Computed values

We ran r²SCAN+rVV10 on P63/mcm Y5Si3(0001) on P63/mmc AuSn(0001) and found that its minimum distance across the interface d_min is 2.45 Å.